rhombohedral Li4Zr4O3 (R-3m, no. 166) by r²SCAN -> net magnetic moment μ 0.00 μB per atom